Simulation summary

Ne–Pd pair (neutral atoms, isolated), lowest electronic state found, head-on collision, by centre-of-mass energy by scalar-relativistic MP2 (remark: not checked against measurements) → minimum internuclear distance at a collision energy of 1000 eV 0.4847 Å, minimum internuclear distance at a collision energy of 3000 eV 0.3178 Å
gaseous SO2I2⁺, doublet, in loosely held pieces, cation of: diiododioxosulfur by ωB97X-D3(BJ) → closest S-O distance 1.425 Å, closest S-I distance 3.730 Å
the reaction BHCl* → BH* + Cl* on Mo(110) by optB88-vdW//rev-vdW-DF2 (remark: the same calculation in rev-vdW-DF2 missed its lab check) → activation barrier relative to the adsorbed reactant 0.31 eV
an O vacancy near the interface of amorphous Al2O3 on amorphous InGa3Zn2O8, 2.0 Å into the amorphous Al2O3 from interface 1 by r²SCAN (remark: one site in one model; a metastable level in HSE06; the same calculation in HSE06 missed its lab check) → thermodynamic transition level ε(+1/0) relative to the valence band maximum of amorphous InGa$_{3}$Zn$_{2}$O$_{8}$ 1.67 eV
MoN (Pnma, no. 62), interstitial H diffusion by r²SCAN (remark: not checked against measurements) → E$_{m}$ in the (100) plane (w/o ZPE) 0.57 eV, ZPE-corrected diffusion barrier in the (100) plane 0.60 eV
Cu (Fm$\bar{3}$m, no. 225), freestanding [110]-oriented nanowire, 1.02 nm in diameter,, 18 atoms per repeat, 300 K, current along the wire by r²SCAN (remark: not checked against measurements) → Sharvin conductance 11.6 G₀, ballistic conductance per unit cross-sectional area 1.11 ×10¹⁵ S/m², ballistic conductance per unit area relative to bulk 0.943, bulk-normalized conductivity (CRTA, same τ as bulk) 0.821
GaN, interstitial Mg atom (Mg$_{i}$) by r²SCAN → nearest-neighbour Mg–N distance, charge state +2 2.03 Å
H-transfer step from adsorbed Ir(CH$_{2}$CHCH$_{2}$) to the Ir(211) surface, Ir(CH$_{2}$CHCH$_{2}$)* → Ir(CH$_{2}$CHCH)* + H* by rev-vdW-DF2 (remark: this method missed its lab check) → activation barrier relative to the adsorbed reactant 0.49 eV
TiN(001)/a-Al$_{2}$O$_{3}$/TiN(001) stack with 5.2 extra O atoms per nm², Al atom (bonded to 4 O at 1.75 to 1.92 Å; 2.8 Å from the defect's centre; 3.3 Å into the amorphous Al2O3 from the electrode's outer plane) at an O vacancy (1.9 Å into the amorphous Al2O3 from the electrode's outer plane) in a stack by r2SCAN ΔSCF (remark: atoms' shifts narrowly missed their lab check; one small model of the interface; the stack has a lower, rebuilt form; the frozen core made Al's shifts 12% off in test molecules) → Al 2p core-level shift (CLS) referenced to the same atom in the defect-free cell 0.63 eV
O$_{2}$* dissociation to 2 O* on Rh(111) pre-covered with 6.0 Cl atoms/nm², 1.01 nm² cell by rev-vdW-DF2 (remark: this method missed its lab check on clean surfaces' barriers; any barrier to entering the layer is left out) → E$_{TS}$ − E(gas-phase reactant) -0.99 eV
otherwise H-covered 4H-SiC(0001) with bilayer steps, reaction SiH2Cl2(g) → SiHCl2* + H* (dissociative adsorption; SiHCl2 goes to the C atom and H to the Si atom) at an atom of a step's edge and the lower terrace's nearest (bare C and bare Si), 2.62 nm² cell by RPBE//r2SCAN+rVV10 (remark: r2SCAN+rVV10 missed its lab check on barriers; a barrierless path may exist; a lower path may exist) → activation energy with respect to the adsorbed reactant 0.16 eV, apparent barrier referenced to separated reactants 0.48 eV, barrier for the reverse reaction 2.64 eV, E$_{a}$,overall (largest energy increase from any state to a later one) 0.48 eV
dissociation of adsorbed CHCHC into adsorbed CHC and adsorbed CH on the Ru/Si-terminated (110) surface of CsCl-type RuSi by rev-vdW-DF2 (remark: not checked against measurements) → ΔE of reaction with adsorbates at infinite separation 0.96 eV
amorphous HfO2 on amorphous In3GaZn2O8, Zn atom (bonded to 3 O at 1.87 to 2.06 Å and 1 N at 1.94 Å; bonded to the added N; 1.3 Å into the amorphous In3GaZn2O8 from the interface) at N on O's site with added H (charge +2; 1.6 Å into the amorphous In3GaZn2O8 from the interface) in a stack by HSE06 ΔSCF (remark: atoms' shifts narrowly missed their lab check; one small model of the interface; includes a wider rearrangement of the stack; a lower structure may be missing) → Zn 2p core-level shift (CLS) referenced to the same atom in the defect-free cell 0.09 eV
Mo5As4 (I4/m), r2SCAN structure by GGA-PBEsol → areal ballistic conductance for transport normal to the (001) plane 0.615 ×10¹⁵ S/m², areal ballistic conductance for transport normal to the (100) plane 0.264 ×10¹⁵ S/m², areal ballistic conductance for transport normal to the (110) plane 0.267 ×10¹⁵ S/m², areal ballistic conductance for transport normal to the (101) plane 0.593 ×10¹⁵ S/m², areal ballistic conductance for transport normal to the (111) plane 0.572 ×10¹⁵ S/m²
cleavage of the Si–O bond by H$_{2}$SO$_{4}$ in water for the Si(OH)$_{3}$-OSiH$_{3}$ cluster model of SiO$_{2}$, 3 further explicit waters, etchant at 1 mol/L, its parts already together, associative path by ωB97M-V/C-PCM//B3LYP-D4 (remark: this method missed its lab check) → ΔG‡(25 °C, largest rise from reactants or any earlier minimum) 65.0 kJ/mol, log10 of the pseudo-first-order Eyring rate constant per bond in s⁻¹ at 25 °C and 1 mol/L preassociated etchant 1.4
ordered Si$_{0.5}$Ge$_{0.5}$ (F$\bar{4}$3m, no. 216), primary knock-on germanium atom, bonded to 4 Si, 144-atom cell at 0 K, kicked along [0.75 0.4 1], 54° from pointing at a bonded neighbour, on a line that passes 1.3 Å from the Ge atom 3.7 Å ahead by r2SCAN molecular dynamics (remark: not checked against measurements; may depend on the cell's size, as an interstitial ended nearer an image of its vacancy; from the kinematics of one head-on collision with a free atom) → E$_{min}$ of Xe ions to transfer E$_{d}$ (any surviving defect) 25.8 eV, E$_{min}$ of electrons to transfer E$_{d}$ (any surviving defect) 520 keV
Ru deposition on an Ru(10$\bar{1}$1) substrate by thermal ALD with sequential exposures to Ru(C(CH2)3)(CO)$_{3}$ and H$_{2}$O, doses: 10 Pa for 2 s then 100 Pa for 10 s, with 5 s purges, tmm: trimethylenemethane by a mean-field microkinetic model on optB88-vdW//rev-vdW-DF2 (worse than guessing on published processes) (remark: this model missed its lab check; the model has no sink for the precursor's carbon, so any that stays limits growth; no sign that the precursor is stable) → atomic layer deposition window, upper temperature (scanned 50–400 °C) 400 °C
first intermediate in HF-induced Ga–Sb bond rupture in water for a GaCl$_{2}$(H$_{2}$O)–SbH$_{2}$ cluster representing GaSb, 3 further explicit waters, etchant at 1 mol/L, a path on which the metal first binds the new group; at this point: with the bond whole and a new group other than water on the metal by ωB97M-V/SMD//B3LYP-D4 → WBI of the Ga–Sb bond to the leaving group 0.98, central Ga atomic charge (IAO) 0.68 e, q$_{IAO}$(leaving Sb) 0.16 e, Wiberg bond index (WBI) for the new Ga-F bond 0.45
Ir atom inserted into amorphous Mo$_{2}$C, relaxed from the largest voids, mean over sites by r²SCAN (remark: this method missed its lab check; a learned potential made the glass; other atoms move most in some hops; single hops understate the barrier to diffusion) → lowest single-hop migration barrier 2.19 eV, E$_{sol}$(TS) of the lowest-barrier hop, ref. bulk Ir 3.00 eV
amorphous In-Ga-Zn-O (In:Ga:Zn = 1:1:2), O atom (neighbours Zn at 1.95 Å (which has 4 O), Zn at 2.02 Å (5 O), Zn at 2.11 Å (3 O), In at 2.36 Å (6 O); 3.53 Å from the defect) at an O vacancy holding one H (charge 0; as H on metal; the missing O was bonded to 1 Ga and 2 Zn; nearest metals Ga at 1.8 Å, Zn at 2.1 Å, Zn at 2.7 Å, Zn at 2.8 Å and Zn at 3.7 Å) by LAK on r2SCAN geometries (remark: not checked against measurements; a learned potential made the glass; it may ionize in a larger cell; this form is never the stable one in HSE06) → ¹⁷O Fermi contact term -102 MHz, ¹⁷O hyperfine principal value (smallest in magnitude) -92.0 MHz, ¹⁷O hyperfine principal value (intermediate in magnitude) -92.0 MHz, ¹⁷O HFC tensor principal value of greatest magnitude -121 MHz
GaInO$_{4}$Zn (R3m, no. 160), Co-on-In substitution (Co$_{In}$), ordered model, neutral, 1e20 defects/cm³, averaged over directions by PBEsol (partly with r2SCAN force constants) + T-matrix and Boltzmann transport (remark: the same calculation in r2SCAN missed its lab check; the real, disordered material conducts heat much less well) → 300 K lattice thermal conductivity with phonon MFPs boundary-limited to 20 nm 5.06 W/m-K, 300 K lattice thermal conductivity with phonon MFPs boundary-limited to 100 nm 8.91 W/m-K, 300 K lattice thermal conductivity with phonon MFPs boundary-limited to 1000 nm 15.2 W/m-K
the gas-phase ion-pair formation e⁻ + MnBr(CO) → Mn(CO)⁺ + Br⁻ + e⁻ by PBE0-D3(BJ)//ωB97X-D3(BJ) (remark: not checked against measurements) → thermodynamic threshold energy at 0 K 7.25 eV
Lu5Ir3 (P63/mcm), r2SCAN structure by r²SCAN → average Fermi velocity 3.84 ×10⁵ m/s
gas-phase dissociative ionization e⁻ + PCl2(OtBu) → PCl2⁺ + OtBu + 2 e⁻ by PBE0-D3(BJ)//ωB97X-D3(BJ) (remark: not checked against measurements) → thermodynamic threshold energy at 0 K 12.19 eV